* hydroxylated monoclinic ZrO2(-111), with 4.5 bridging OH per nm², after adsorbing 4.5 HCl per nm², 1.33 nm² cell: r²SCAN+rVV10 (remark: a rebuilt layer, which a real surface needn't reach; from a provisional projection) ICOHP(H-O), mean for added H bonded to 1 O -8.97 eV, mean ICOBI per H–O bond, added H with 1 O neighbors 0.73
* h-BN (monolayer, free-standing), defect: Sn_B: DFT-HSE06 (remark: depends on the cell's size; a lower bound, as the guest's own compounds aren't counted; not checked against measurements) zero-charge defect formation energy, boron-rich growth conditions, α phase of tin as reference 6.14 eV, zero-charge defect formation energy, nitrogen-rich growth conditions, α phase of tin as reference 3.47 eV
* amorphous InGaZnO₄ cooled from the melt at 3 K/ps, metal with a share of the trapped electrons at an O vacancy holding one H (charge -1; with two electrons trapped on metals): LAK on r²SCAN geometries (remark: such values missed their lab check; a learned potential made the glass; most sites may ionize in a larger cell; some sites include a lasting rearrangement of the glass; most sites are probably less stable than at charge +1) mean abs(C_Q) of ⁷¹Ga for 14 sites with Ga as that atom 24.0 MHz, smallest absolute ⁷¹Ga NQCC (C_Q) across 14 sites where that atom is Ga 9.8 MHz, highest gallium-71 quadrupolar coupling magnitude C_Q across 14 sites where the atom is gallium 51.9 MHz, 1σ dispersion of the absolute quadrupole coupling constant C_Q of gallium-71 over 14 sites occupied by gallium 10.7 MHz
* SrRuO₃/t-PbTiO₃ (P4mm)/SrRuO₃ (001) junction with SrO-terminated electrodes at zero bias (short circuit), 25 cation planes thick, ending in TiO2, cubic perovskite SrRuO3 strained to fit the film, abrupt single-domain model, at the interface that the polarization points toward: r²SCAN+rVV10 (remark: not checked against measurements) areal density of Ti(film)–O(electrode) contacts 6.6 per nm², shortest distance from a film titanium atom to an electrode oxygen atom 1.81 Å, average Ti(film)–O(electrode) contact distance 1.81 Å, areal density of O(film)–Sr(electrode) contacts 26.6 per nm², shortest distance from a film oxygen atom to an electrode strontium atom 2.96 Å, average O(film)–Sr(electrode) contact distance 2.96 Å
* W(110), with half a layer of O in threefold hollows (2×1), reaction aniline → NHPh* + H* (by N-H scission, on the surface's metal atoms), 1.13 nm² cell: r²SCAN+rVV10 (remark: this method missed its lab check on barriers) energy barrier with respect to the adsorbed state 1.10 eV, transition-state energy referenced to the reactants at infinite separation -0.25 eV
* the gas-phase reaction Si(CH3)3(OC(CF3)(CHC(CF3)(O))) → Si(CH2)(CH3)(OC(CF3)(CHC(CF3)(O))) + CH4: r²SCAN+rVV10//PBE0-D3(BJ) (remark: the same calculation in ωB97M-V missed its lab check on main-group barriers) activation enthalpy at 298 K (one step) 317.6 kJ/mol
* osmium silicide OsSi [Pm-3m], Si–vacancy pair on the Os sublattice: DFT-r2SCAN (remark: not checked against measurements; its lowest form is 2 × Os vacancy plus Si interstitial; uses lower magnetic states in which it wasn't relaxed) complex binding energy for 2 × Os vacancy and Si interstitial (positive if bound) 5.17 eV
* gas-phase dissociation AuMe3(PMe3) → AuMe2(PMe3) + CH3: B2GP-PLYP-D3(BJ)//ωB97X-D3(BJ) (remark: not checked against measurements) D_0 2.44 eV
* TiN(001)/a-ZrO₂/TiN(001) stack with 5.2 extra O atoms per nm², model's 8 Zr atoms bonded to six O in the amorphous ZrO2 in a stack: PBEsol on r²SCAN geometries (remark: atoms' shifts narrowly missed their lab check; one small model of the interface; the shift's zero is unsure by a few tenths of an eV) average initial-state Zr 3d chemical shift referenced to the mean peak position in amorphous ZrO₂ between 3 and 5.5 Å from the metal -0.10 eV, lowest Zr 3d binding energy shift in the initial-state approximation, relative to the average binding energy in amorphous ZrO₂ at 3–5.5 Å from the metal -0.56 eV, highest initial-state Zr 3d chemical shift referenced to the mean peak position in amorphous ZrO₂ between 3 and 5.5 Å from the metal 0.31 eV
* C-type Sc₂O₃, point defect Ga_Sc, site 8a, first coordination shell 6 × O, average site–O distance 2.12 Å: DFT-HSE06 (remark: this charge state isn't settled) shortest Ga–O bond length, q = +2 1.87 Å, distance of the Ga atom from the lattice site, charge +2 0.32 Å, shortest Ga–O bond length, q = 0 2.04 Å, distance of the Ga atom from the lattice site, charge 0 0.00 Å, shortest Ga–O bond length, q = -2 2.37 Å, distance of the Ga atom from the lattice site, charge -2 0.26 Å
* bare (101) surface of anatase TiO₂, ordered monolayer of the thiol C12H26S (R-SH → RS* + H*, R = dodecyl, H* on a surface anion), grafting density 3.45 molecules/nm², 2 per simulation cell: rev-vdW-DF2 (remark: this kind of calculation missed its lab check; such tilts were far too large; protons moved, so the layer isn't quite the equation's product) mean θ_tilt (tail axis to surface normal) 52.5 deg
* adsorbate-free Cu(111), etch step HBr(g) → Br (on 3 Cu) + H (on 3 Cu) (HBr breaking its H-Br bond), 0.88 nm² supercell: rev-vdW-DF2//r²SCAN+rVV10 (remark: not checked against measurements) pre-reaction adsorption energy, negative for a bound state -0.21 eV, reaction energy with the separated reactants as the zero of energy -1.55 eV